Calculated properties

| formula | symmetry | system | functional | remark | result |
|---|---|---|---|---|---|
| Ti2NbIn | P4/mmm | - | r2SCAN meta-GGA | - | cell parameter a 3.361 Å; lattice parameter c 6.479 Å; volumetric mass density 6.887 g/cm3; average distance from each atom to its closest neighbor 2.836 Å; min. internuclear distance 2.793 Å |
| tetragonal FeMoO6Sr2 | I4/m | substitutional niobium on the molybdenum site (Nb_Mo), 1 in every 4 substituted | r2SCAN+rVV10 | doubtful: it includes the strain energy of another functional's geometry | substitutional energy -2.69 eV |
| Al2MnWO8 | Cmmm | (010) surface, 9.7 Å film | r2SCAN+rVV10 | - | ionization potential 7.21 eV |
| Nb2WMo2S10 | - | sheet | r2SCAN meta-GGA | - | theoretical largest gap near EF 1.161 eV; theoretical E_LUMO − E_HOMO 0.000 eV |
| P2S6Zr | P42/m | substitutional lead on the phosphorus site (Pb_P), 1 in every 8 substituted | r2SCAN meta-GGA | - | net spin magnetisation per cell 1 Bohr magnetons; maximum atom-resolved spin moment 0.365 Bohr magnetons |
| Al2Y3Zn9 | C2/m | - | r2SCAN+SOC | - | density of states N(E) averaged over approximately EF ± 0.4 eV 0.419 states/eV per atom |
| IrCoPbO6 | P312 | neutral O interstitial, 27-atom cell | HSE06 hybrid DFT | doubtful: the cells may be in different spin or electronic states, so their differences needn't come from the stated change | net spin magnetisation per cell 6.324 Bohr magnetons |
| Mn4CrSe8 | R-3m | neutral Se interstitial, 26-atom cell | PBEsol+DMFT | - | largest persistent d-electron local moment in the paramagnet 4.094 Bohr magnetons; max. d-shell μ_inst 4.183 Bohr magnetons |
| MgTiTa2O8 | C2 | neutral Ta vacancy (8-fold site), 48-atom cell, from the pure elements | DFT (PBEsol) | doubtful | E_f 16.23 eV |
| CaI3Tl | P21/m | two-dimensional crystal, 4-layer stack | SOGGA | - | theoretical Eg (direct) 3.031 eV |
| ScCuIn | P63/mmc | - | PET-OMat-S (machine-learned potential) | - | K0 80 GPa |
| Ir4N5P3 | P1 | - | r2SCAN meta-GGA | - | formation energy -0.09 eV per atom |
| CoPt2Rh6(100) surface | C2/m | slab thickness = 5.4 Å | DFT (PBEsol) | - | specific surface energy 2.94 J m-2 |
| CoLaPt3Rh | Imma | - | r2SCAN+rVV10 | not the ground state; doubtful: it includes the strain energy of another functional's geometry | formation energy referenced to the Cmmm phases of LaRh2Pt3 and LaCo2Pt3 23.00 meV per atom |
| YZn2Zr | Fm-3m | - | DFT-LDA | - | density of states N(E) averaged over approximately EF ± 0.2 eV 1.119 states/eV per atom; ⟨vF⟩ 2.315 10⁵ m/s |
| N2Y3 | R-3m | neutral interstitial carbon atom (C_i), 35 atoms/cell | r2SCAN meta-GGA | - | displacement d_max of the most displaced host atom 0.138 Å |